Cl-terminated Si0.5Ge0.5(100)-(2×1) surface with one Cl per dimer atom, etch step (*Si)2GeCl2 + Cl(g) → (*Si)GeCl3 + *Si• (Cl• breaking the Ge-Si back bond, from the Ge side; once the site has reacted with 1 Cl2), bonded neighbors of one Ge in the initial state: Cl (2.14 Å), Cl (2.24 Å), Si (2.37 Å), Si (2.46 Å), lateral cell area 1.22 nm² by r2SCAN+rVV10 (remark: not checked against measurements; includes the strain of a crowded layer; one random arrangement of the alloy; the path was followed in a higher electronic state; without the halogen atom's spin-orbit coupling) -> reaction energy referenced to the separated reactants -2.05 eV
amorphous Ga-Zn oxide (Ga:Zn = 2:1), O atom (bonded to 2 Ga and 1 Zn; 3.17 Å from the defect) at interstitial H (charge +1; as a hydroxyl; nearest metals Zn at 2.2 Å, Zn at 2.4 Å, Zn at 2.5 Å, Ga at 2.7 Å and Zn at 2.9 Å) by r²SCAN (remark: such values missed their lab check; a learned potential made the glass) -> ¹⁷O quadrupole coupling C_Q (eQV_zz/h) 5.86 MHz, EFG asymmetry parameter η 0.28